DFT results

crystal & method & energy relative to wurtzite [meV per atom] \\
\hline
zincblende zinc(II) oxide & rigid-ion Morse (force field) & 20.66 \\